DFT results

Compound	Symmetry	Theory	Result
Ba2Cu2SbP	#187	r2SCAN+rVV10	interband ε2 (0.5 eV) 3.4; interband ε2 (0.75 eV) 0.17; interband ε2 (1 eV) 0.82; interband ε2 (1.25 eV) 2.5; interband ε2 (1.5 eV) 6.5; interband ε2 (2 eV) 9.9
ScPt3In2	Cmmm	DFT (r2SCAN)	interband ε2 (3 eV) 13; interband ε2 (5 eV) 10
ordered Hf0.5Zr0.5C	#123	DFT (r2SCAN)	interband ε2 (3 eV) 10; interband ε2 (5 eV) 9.9
Sc5MgRu4	#123	DFT (r2SCAN)	interband ε2 (0.5 eV) 60; interband ε2 (0.75 eV) 30; interband ε2 (1 eV) 13; interband ε2 (1.25 eV) 9.0; interband ε2 (1.5 eV) 11; interband ε2 (2 eV) 13
CaY4Te5	#87	r2SCAN+rVV10	interband ε2 (0.5 eV) 37; interband ε2 (0.75 eV) 7.2; interband ε2 (1 eV) 3.2; interband ε2 (1.25 eV) 2.2; interband ε2 (1.5 eV) 1.9; interband ε2 (2 eV) 2.0
Sc2Pt4AlSn	#38	DFT (r2SCAN)	interband ε2 (0.5 eV) 32; interband ε2 (0.75 eV) 22; interband ε2 (1 eV) 26; interband ε2 (1.25 eV) 27; interband ε2 (1.5 eV) 25; interband ε2 (2 eV) 21
ScRuGa	#189	DFT (r2SCAN)	interband ε2 (0.5 eV) 29; interband ε2 (0.75 eV) 20; interband ε2 (1 eV) 25; interband ε2 (1.25 eV) 27; interband ε2 (1.5 eV) 24; interband ε2 (2 eV) 24
NbCo9Al2	#123	DFT (r2SCAN)	interband ε2 (0.5 eV) 73; interband ε2 (0.75 eV) 39; interband ε2 (1 eV) 30; interband ε2 (1.25 eV) 33; interband ε2 (1.5 eV) 32; interband ε2 (2 eV) 27
SrNi2Ga2	#129	DFT (r2SCAN)	interband ε2 (0.5 eV) 91; interband ε2 (0.75 eV) 52; interband ε2 (1 eV) 32; interband ε2 (1.25 eV) 25; interband ε2 (1.5 eV) 20; interband ε2 (2 eV) 13
Ti2Nb2C3	#12	DFT (r2SCAN)	interband ε2 (3 eV) 14; interband ε2 (5 eV) 11
NbMn	#221	DFT (r2SCAN)	interband ε2 (3 eV) 30; interband ε2 (5 eV) 19
PaIrPd2	P4/mmm	DFT (r2SCAN)	interband ε2 (0.5 eV) 18; interband ε2 (0.75 eV) 18; interband ε2 (1 eV) 19; interband ε2 (1.25 eV) 25; interband ε2 (1.5 eV) 23; interband ε2 (2 eV) 25
LaGe5	Immm	DFT (r2SCAN)	interband ε2 (3 eV) 17; interband ε2 (5 eV) 7.4
MgZnAl6	Amm2	DFT (r2SCAN)	interband ε2 (3 eV) 7.8; interband ε2 (5 eV) 1.3
Sr3Rh2Bi4	#12	r2SCAN+rVV10	interband ε2 (0.5 eV) 34; interband ε2 (0.75 eV) 33; interband ε2 (1 eV) 29; interband ε2 (1.25 eV) 24; interband ε2 (1.5 eV) 19; interband ε2 (2 eV) 13
SrYAu2Ge2	P-3m1	DFT (r2SCAN)	interband ε2 (3 eV) 6.1; interband ε2 (5 eV) 7.9
Zr2Ir5Sn	#55	DFT (r2SCAN)	interband ε2 (3 eV) 27; interband ε2 (5 eV) 12
Pd3PtIn4	R3	DFT (r2SCAN)	interband ε2 (0.5 eV) 60; interband ε2 (0.75 eV) 38; interband ε2 (1 eV) 26; interband ε2 (1.25 eV) 36; interband ε2 (1.5 eV) 26; interband ε2 (2 eV) 22
Zr3Ni4	#148	DFT (r2SCAN)	interband ε2 (3 eV) 16; interband ε2 (5 eV) 9.0
Ba2PdScO6	Fm-3m	DFT (r2SCAN)	interband ε2 (3 eV) 3.9; interband ε2 (5 eV) 7.7
ScZnIn	#186	DFT (r2SCAN)	interband ε2 (0.5 eV) 5.2; interband ε2 (0.75 eV) 20; interband ε2 (1 eV) 26; interband ε2 (1.25 eV) 34; interband ε2 (1.5 eV) 44; interband ε2 (2 eV) 18
ZrRh2Pt	#123	DFT (r2SCAN)	interband ε2 (0.5 eV) 9.7; interband ε2 (0.75 eV) 37; interband ε2 (1 eV) 39; interband ε2 (1.25 eV) 31; interband ε2 (1.5 eV) 27; interband ε2 (2 eV) 16
ZrAgZn	#187	DFT (r2SCAN)	interband ε2 (3 eV) 8.5; interband ε2 (5 eV) 7.5
Zr2FeCo3	#166	DFT (r2SCAN)	interband ε2 (3 eV) 20; interband ε2 (5 eV) 8.3
Mg5Cu4	#12	DFT (r2SCAN)	interband ε2 (3 eV) 7.0; interband ε2 (5 eV) 2.7
URe2	#63	DFT (r2SCAN)	interband ε2 (0.5 eV) 125; interband ε2 (0.75 eV) 94; interband ε2 (1 eV) 72; interband ε2 (1.25 eV) 58; interband ε2 (1.5 eV) 47; interband ε2 (2 eV) 37
Ti2VAg	#123	DFT (r2SCAN)	interband ε2 (0.5 eV) 71; interband ε2 (0.75 eV) 42; interband ε2 (1 eV) 32; interband ε2 (1.25 eV) 29; interband ε2 (1.5 eV) 27; interband ε2 (2 eV) 23
LaNiZn2Ga	#44	DFT (r2SCAN)	interband ε2 (0.5 eV) 93; interband ε2 (0.75 eV) 62; interband ε2 (1 eV) 39; interband ε2 (1.25 eV) 25; interband ε2 (1.5 eV) 18; interband ε2 (2 eV) 15
MgCoNi	#74	DFT (r2SCAN)	interband ε2 (0.5 eV) 63; interband ε2 (0.75 eV) 54; interband ε2 (1 eV) 37; interband ε2 (1.25 eV) 30; interband ε2 (1.5 eV) 26; interband ε2 (2 eV) 18
Ba6Bi2ON	#225	r2SCAN+rVV10	interband ε2 (3 eV) 9.6; interband ε2 (5 eV) 4.2
La2IrCu3Sn4	#115	DFT (r2SCAN)	interband ε2 (0.5 eV) 76; interband ε2 (0.75 eV) 39; interband ε2 (1 eV) 27; interband ε2 (1.25 eV) 24; interband ε2 (1.5 eV) 24; interband ε2 (2 eV) 16
Na2Au2Zn	Immm	DFT (r2SCAN)	interband ε2 (3 eV) 2.5; interband ε2 (5 eV) 3.0